Calculated properties

At the r2SCAN meta-GGA level, CdCr2VO6 (R3) (+2% uniaxial strain along [11-20]) (remark: doubtful: the cells may differ in a second way, such as a distortion that only some of them made, so their differences needn't come from the stated change) shows an E_strained − E_unstrained of -8.197 meV/atom. According to r2SCAN meta-GGA, rhombohedral double perovskite Ba2BiTaO6 (+2.4% shear, axes [1-100] and [0001]) has an E_strained − E_unstrained of 0.765 meV/atom and a τ of 0.989 GPa.